DFT results

| formula | symmetry | system | method | remark | result |
|---|---|---|---|---|---|
| Cs$_3$BiO$_3$ | P2$_1$3, cubic | - | r2SCAN+rVV10 and r2SCAN | - | frequency of the most intense IR-active phonon 521 cm⁻¹; maximum IR mode intensity 1148 km/mol; sum of infrared (IR) band intensities 2566 km/mol; highest polar LO phonon frequency 607 cm⁻¹ |
| Ba$_2$ZnBi$_2$ | Ibam, orthorhombic | - | r2SCAN+rVV10 | without LO-TO splitting | top zone-centre optical mode 156 cm⁻¹ |
| MoO3 | Pnma | holes | HSE06 + spin-orbit coupling | - | absolute Seebeck coefficient S(T = 300 K) at doping level N = 1e+18 cm⁻³ 724 μV K⁻¹; absolute Seebeck coefficient S(T = 300 K) at doping level N = 1e+19 cm⁻³ 527 μV K⁻¹; absolute Seebeck coefficient S(T = 300 K) at doping level N = 1e+20 cm⁻³ 336 μV K⁻¹; absolute Seebeck coefficient S(T = 300 K) at doping level N = 1e+21 cm⁻³ 164 μV K⁻¹ |
| ZnCrF$_6$ | R$\bar{3}$, rhombohedral | - | r2SCAN+U | without LO-TO splitting | top zone-centre optical mode 643 cm⁻¹ |
| Y$_3$O$_4$Br | Cmcm, orthorhombic | T = 600 K | r2SCAN | - | κ$_L$ ∥ a (within one 100 nm grain) 3.4 W/m-K; b-axis lattice thermal conductivity of a single 100 nm grain 1.7 W/m-K; intragrain lattice thermal conductivity along c for a grain size of 100 nm 2.8 W/m-K |
| rosiaite-type SrSb$_2$O$_6$ | - | T = 600 K | r2SCAN | - | median group velocity v$_g$ of the heat carriers in the direction of maximum thermal conductivity 2.3 km/s; median lifetime of phonons carrying heat along the best-conducting direction 6.0 ps |
| Ga$_4$TeSe$_3$ | P6$_3$mc, hexagonal | - | r2SCAN+rVV10 | - | ω$_{max}$ 303 cm⁻¹; centroid of the phonon DOS 154 cm⁻¹; Θ$_D$ from the first moment of the phonon DOS 296 K; largest phonon band gap 54 cm⁻¹; zero-point energy 28.7 meV atom⁻¹; constant-volume specific heat (Cv, 298 K) 0.293 J g⁻¹ K⁻¹ |
| La$_3$BO$_3$N$_2$ | Pnma, orthorhombic | - | r2SCAN + spin-orbit coupling | - | intrinsic thermopower at 900 K with a scattering rate proportional to the density of states -852 μV K⁻¹ |
| CuGaCr4S8 | F-43m | - | r2SCAN and HSE06 | - | ion-clamped dielectric constant 8.16; ionic dielectric constant ε$_{ion}$ 2.17; n 2.86; linear birefringence 0.000; sub-bandgap reflectance 0.232; electronic polarizability 41.3 Å³ per formula unit |
| PdAu$_2$Zn$_2$ | R$\bar{3}$m, rhombohedral | - | r2SCAN | - | plasma frequency along the a axis 7.6 eV; plasma energy along the c axis 5.1 eV |
| Cu2HgSnSeS3 | Cm, no. 8 | - | r2SCAN + spin-orbit coupling | The undoped crystal's own electrons and holes change the coefficient by 10 μV/K or more up to 10¹⁹ per cm³ at 300 K, up to 10²⁰ at 600 K and up to 10²⁰ at 900 K, and the second set's often at heavier doping and lower temperature too. Those values, of which some even have their sign reversed, hang on the gap, and on giving electrons and holes the same relaxation time. r2SCAN usually makes a gap too narrow. HSE06 gives these bands a gap of 0.62 eV | intrinsic thermopower at 300 K with a scattering rate proportional to the density of states -70 μV K⁻¹; intrinsic thermopower at 600 K with a scattering rate proportional to the density of states -48 μV K⁻¹; intrinsic thermopower at 900 K with a scattering rate proportional to the density of states -38 μV K⁻¹ |
| In$_3$MoO$_7$ | P2$_1$, monoclinic | - | r2SCAN+U | - | total magnetic moment per atom 0.09 Bohr magnetons per atom |